intermetallic RuAl2 (#139) by PBE → unit-cell parameter a 3.150 Å, lattice parameter c 8.469 Å, mass density 6.128 g/cm³, mean nearest-neighbour (NN) spacing 2.605 Å, distance from aluminum to the closest atom in its first coordination shell 2.605 Å, longest center-to-vertex distance in the Al coordination polyhedron 3.150 Å; vs experiment: RuAl2 (Fddd): density 6.206 g/cm³ (X-ray)
intermetallic AuAg2Sn3 (#42) by PBEsol → unit-cell parameter a 5.545 Å, cell parameter along the b axis 9.608 Å, lattice parameter c 9.545 Å, mass density 10.04 g/cm³, mean nearest-neighbour (NN) spacing 2.837 Å, distance from gold to the closest atom in its first coordination shell 2.844 Å
ZrTiO4 (Cmmm), +0.75% uniaxial strain along [001] by PBE → unit-cell parameter a 6.687 Å, cell parameter along the b axis 6.766 Å, lattice parameter c 3.156 Å, mass density 4.723 g/cm³, mean nearest-neighbour (NN) spacing 2.007 Å, distance from titanium to the closest atom in its first coordination shell 1.973 Å; vs experiment: unstrained ZrTiO4 (orthorhombic, Pbcn): density 5.15 g/cm³ (theoretical density from unit cell)
In2Al2NAs3 (#6), -2.4% uniaxial strain along [100] by LDA → unit-cell parameter a 5.283 Å, cell parameter along the b axis 3.835 Å, lattice parameter c 8.092 Å, mass density 5.292 g/cm³, mean nearest-neighbour (NN) spacing 2.245 Å, distance from arsenic to the closest atom in its first coordination shell 2.406 Å